First-principles data

Y3GaN2 (P63/mmc, no. 194) | DFT-LDA | magnetic moment: 0.00 μB/atom
Pd2AuTe6 (P-31m, no. 162) | r²SCAN+rVV10 | elastic shear modulus: 27 GPa | elastic modulus: 71 GPa
Ti4MoC5 (I4/m), (001) surface | RPBE (remark: on (001), O next to Ti, H to C) | RPBE dissociative adsorption energy of H2O (adjacent fragments): -0.06 eV
CdSnBi2 (I-42d, no. 122) | r2SCAN meta-GGA | atomic volume: 38.3 Å^3/atom